First-principles data

Calculations on LiYbAg2P2 in P-3m1 with PET-OMat-S (machine-learned potential) yield an E_form of -0.64 eV atom⁻¹.
With WC, we obtain for IrCd2Sn2 in Aea2 (1 + 1 superlattice) a DOS near E_F (about ±0.4 eV) of 0.520 states/eV per atom.
Calculations on ErIrGe3 in I4mm with PBEsol+SOC yield a net magnetic moment μ of 0.46 Bohr magnetons per atom.
Calculations on CdZr3 in I4/mmm with RPA@r2SCAN yield an E_form of -0.07 eV atom⁻¹.
Calculations on Ga2VPO8 in P-4 (2 + 2 superlattice) with r²SCAN yield a computed band-gap energy of 3.80 eV.
Calculations on Gd2VAsO8 in Pmma (2 + 2 superlattice) with r²SCAN yield an E_form of -2.95 eV atom⁻¹.
Calculations on TaNbRu2Co2Pt2 in Pmmm (2 + 2 superlattice) with OFR2 yield a DOS near E_F (about ±0.4 eV) of 0.760 states/eV per atom.
With r²SCAN, we obtain for MoFe3Co in Cm (remark: doubtful) a net magnetic moment μ of 1.79 Bohr magnetons per atom.
Calculations on Mg2C3 in C2/m with GGA-PBEsol yield a volume per atom of 10.8 Å³ per atom.
With GGA-PBEsol, we obtain for Ti3Al in Pmmn a DOS near E_F (about ±0.4 eV) of 1.049 states/eV per atom.
Calculations on Nb2B3 in Cmcm with r²SCAN yield a DOS near E_F (about ±0.4 eV) of 0.265 states/eV per atom.
With PET-OMAD-S (machine-learned potential), we obtain for Cs2Pb2AsP in R3m (1 + 1 superlattice) a B_0 of 21 GPa.
Calculations on SrCaAu2Bi2 in P3m1 (1 + 1 superlattice) with LDA yield a DOS near E_F (about ±0.4 eV) of 0.199 states/eV per atom.
With r²SCAN, we obtain for SrMgNiPdSi2 in P2/c (2 + 2 superlattice) an average distance between Ni and its 7 nearest neighbours of 2.487 Å and an average distance between Pd and its 7 nearest neighbours of 2.603 Å.
With r2SCAN+SOC, we obtain for V3Mo3Si2 in R32 (1 + 1 superlattice) a DOS near E_F (about ±0.4 eV) of 0.463 states/eV per atom.
Calculations on Zn2Cd2S2SeTe in P-4 (2 + 2 superlattice) with revTPSS yield a hole effective mass m_h* harmonically averaged over directions of 0.298 m₀.
With MACE-MPA-0 (machine-learned potential), we obtain for VRuNiPt in Pmmm an E_form of -0.32 eV atom⁻¹.
Calculations on Zn2SnPbPBi2Sb in P1 (1 + 1 superlattice) with GGA-PBEsol yield a computed band-gap energy of 0.00 eV.
Calculations on V2IrRh in Cmmm (1 + 1 superlattice) with MS1 (remark: doubtful: it includes the strain energy of another functional's geometry) yield an E_form of -0.55 eV atom⁻¹.
Calculations on Cd2HfAlPd4 in P4/mmm (1 + 1 superlattice) with GGA-PBEsol yield an E_form of -0.60 eV atom⁻¹.
With r2SCAN+D3(BJ), we obtain for an isolated sheet of Mg2Ga2S5 (two layers, parallel, S over S) an electron affinity of 3.83 eV.
With r²SCAN, we obtain for HfZr2AlN in Cmcm a cell parameter a of 3.354 Å, a lattice constant b of 11.56 Å, a length of lattice vector c of 8.885 Å, a mass per unit volume of 7.752 g/cm³, a mean nearest-neighbour (NN) spacing of 2.384 Å and an average distance between Zr and its 2 nearest neighbours of 2.261 Å.
Calculations on AgIn3SbAsSe2 in Pm (2 + 2 superlattice) with PET-OMAD-S (machine-learned potential) yield a B_0 of 48 GPa.
Calculations on TiCo2CuAlGa in Pmm2 (1 + 1 superlattice) with PET-OMat-S (machine-learned potential) yield an E_form of -0.35 eV atom⁻¹.